Simulation summary

| crystal | system | functional | calculated band-gap energy [eV] |
|---|---|---|---|
| WAsBr | 2D sheet, ε_biax = +0.5% in plane | HSE06@PBE | 1.39 |